First-principles data

formula, space group, functional, result, expt.
NaTi2SbO6, P4mm, r2SCAN, electric field gradient Vzz at Na 0.65 ×10²¹ V/m²; Na quadrupolar asymmetry parameter ηQ 0.00; abs(CQ) for Na 1.64 MHz; highest zero-field quadrupole resonance frequency of the Na nuclei 0.820 MHz; electric field gradient Vzz at Ti -1.29 ×10²¹ V/m²; Ti quadrupolar asymmetry parameter ηQ 0.70, -
Ba7Sn3O2, Cmmm, r2SCAN, mean Ba Bader volume 29.3 Å³; mean Sn Bader volume 54.9 Å³; mean O Bader volume 16.5 Å³, -
YbNiSn, Pnma, HSE06, theoretical energy band gap 0.00 eV, "band gap = 0 eV (a metal, no gap)"
Sr6AmO8, Fm-3m, r2SCAN, magnetization 0.22 T, -
CsBCl4, P4_2/nmc, r²SCAN+rVV10 shifted to the HSE06 gap, "optical absorption edge at 1 μm⁻¹ (direct transitions only) 7.45 eV; theoretical offset of the absorption onset above the band gap 0.69 eV; optical absorption edge at 10 μm⁻¹ (direct transitions only) 8.12 eV; α at 589 nm (direct transitions only) 0.00 per μm; ideal solar cell efficiency η (thickness L = 0.5 μm, direct absorption) 0.0 %", -
K2LiRhH6, P-3m1, r2SCAN, electric field gradient Vzz at K 2.55 ×10²¹ V/m²; K quadrupolar asymmetry parameter ηQ 0.00; abs(CQ) for K 3.72 MHz; highest zero-field quadrupole resonance frequency of the K nuclei 1.86 MHz; electric field gradient Vzz at Li -0.31 ×10²¹ V/m²; Li quadrupolar asymmetry parameter ηQ 0.00, -
La7Os4C9, C2/m, r2SCAN, volume 18.3 Å^3/atom, -
CaMgTl2, Fm-3m, r2SCAN, 6s orbital population per Tl atom (occupied states) 1.7; band center ε_6s − EF of occupied Tl states -6.54 eV; 6p orbital population per Tl atom (occupied states) 2.6; band center ε_6p − EF of occupied Tl states -2.08 eV, -
Cu2C5NH4SBr, Pc, HSE06, theoretical minimum direct band gap 3.06 eV; theoretical energy gap including spin-orbit interaction 2.61 eV, -
PdPt9Sb2, P4/mmm, r2SCAN, interband contribution to ε2 at 3 eV 18; interband contribution to ε2 at 5 eV 6.7, -
A-type Am2O3, -, HSE06, theoretical minimum direct band gap 2.55 eV, -
La4NS3, Cmmm, r2SCAN, stiffness coefficient c11 151 GPa; stiffness coefficient c12 36.4 GPa; stiffness coefficient c13 83.5 GPa; stiffness coefficient c22 200 GPa; stiffness coefficient c23 34.7 GPa; stiffness coefficient c33 151 GPa, -